Simulation summary

When AmMo(PO4)2 (C2/m) is calculated with r2SCAN+U, the volume is 12.9 Å³ per atom.
When Ir4MgLa2As3 (P-4m2) is calculated with r2SCAN, the nearest neighbours (Ir–As) is 2.41 Å, the nearest neighbours (Mg–Ir) is 2.63 Å and the nearest neighbours (La–Ir) is 3.15 Å.
When RuHfSi (P-62m) is calculated with r2SCAN, the plasma frequency is 4.14 eV, the rms Fermi velocity is 5.18 ×10⁵ m/s, the resistivity times mean free path is 15.6 ×10⁻¹⁶ Ω m², the lowest plasma frequency is 2.08 eV, the highest plasma frequency is 6.54 eV and the resistivity times mean free path along best axis is 6.70 ×10⁻¹⁶ Ω m².
When Cu2(SeO3)2·H2O (P21/c) is calculated with r2SCAN shifted to the HSE06 gap, the refractive index at long wavelengths is 1.86, the electronic permittivity is 3.46, the refractive index at 589 nm is 1.90, the birefringence at long wavelengths is 0.124, the birefringence at 589 nm is 0.141 and the Abbe number is 25.
When Mo5Hf (Cmmm) is calculated with r2SCAN, the colour CIELAB (L*) is 82, the colour CIELAB (a*) is -1, the colour CIELAB (b*) is 2 and the colour CIELAB (C*) is 2.
When Pu2CeCs2Se6 (C2/m) is calculated with r2SCAN+rVV10, the net magnetic moment is 0.91 μB per atom.
We ran r2SCAN on Mn2Na2Se3 (C2/c) and found that its electrons per atom (filled shells, Mn 3d) is 5.4, its band centre from the valence band top (filled shells, Mn 3d) is -2.48 eV, its electrons per atom (filled shells, Se 4p) is 5.1 and its band centre from the valence band top (filled shells, Se 4p) is -2.20 eV.
When AlAu2BaSe4 (I222) is calculated with r2SCAN+rVV10, the field gradient Vzz (Ba) is 1.47 ×10²¹ V/m², the field gradient's asymmetry (Ba) is 0.92, the quadrupole coupling size (Ba) is 8.38 MHz, the highest NQR line (Ba) is 4.74 MHz, the field gradient Vzz (Al) is 0.27 ×10²¹ V/m² and the field gradient's asymmetry (Al) is 0.77.
We ran r2SCAN on Al4CdO7 (C2/c) and found that its electron density of states mass is 0.42 m_e, its effective density of conduction states at 300 K is 6.9e+18 per cm³, its distance to the next conduction band is 2.36 eV, its hole mass is 2.2 m_e, its hole density of states mass is 6.7 m_e and its effective density of valence states at 300 K is 4.3e+20 per cm³.
We ran r2SCAN+rVV10 on In2Sr3As4 (C2/m) and found that its nearest neighbours (In–As) is 2.57 Å and its nearest neighbours (Sr–As) is 3.05 Å.
When TiTlKO3 (C2/c) is calculated with r2SCAN shifted to the HSE06 gap, the onset of direct absorption at 1 per μm is 3.99 eV, the calculated onset above band gap is 0.21 eV, the onset of direct absorption at 10 per μm is 4.11 eV, the direct absorption at 589 nm is 0.00 per μm and the efficiency of an ideal solar cell 0.5 μm thick by direct absorption is 0.0 %.
We ran r2SCAN+rVV10 on CeCaNa2Br8 (P2/m) and found that its field gradient Vzz (Na) is 0.66 ×10²¹ V/m², its field gradient's asymmetry (Na) is 0.11, its quadrupole coupling size (Na) is 1.66 MHz, its highest NQR line (Na) is 0.829 MHz, its field gradient Vzz (Ca) is -3.68 ×10²¹ V/m² and its field gradient's asymmetry (Ca) is 0.31.
We ran r2SCAN shifted to the HSE06 gap on Sr15Pd5O24 (R32) and found that its onset of direct absorption at 1 per μm is 2.91 eV, its calculated onset above band gap is 0.01 eV, its onset of direct absorption at 10 per μm is 4.02 eV, its direct absorption at 589 nm is 0.00 per μm and its efficiency of an ideal solar cell 0.5 μm thick by direct absorption is 3.2 %.
We ran r2SCAN on Al3Pt4PdLa2 (P-4m2) and found that its electrons per atom (filled shells, La 5d) is 2.1, its band centre from the Fermi level (filled shells, La 5d) is -2.91 eV, its electrons per atom (filled shells, La 4f) is 0.2, its band centre from the Fermi level (filled shells, La 4f) is -2.29 eV, its electrons per atom (filled shells, Pd 4d) is 9.3 and its band centre from the Fermi level (filled shells, Pd 4d) is -2.90 eV.
We ran r2SCAN+rVV10 on NpBi3K3S8 (R-3m) and found that its energy above hull is 2 meV/atom, its cohesive energy is 3.79 eV/atom, its density is 4.83 g/cm³ and its formation energy with spin-orbit coupling is -1.056 eV/atom.
When LaY3S6 (P21/m) is calculated with r2SCAN, the field gradient Vzz (La) is -3.72 ×10²¹ V/m², the field gradient's asymmetry (La) is 0.49, the quadrupole coupling size (La) is 18.5 MHz and the highest NQR line (La) is 3.87 MHz.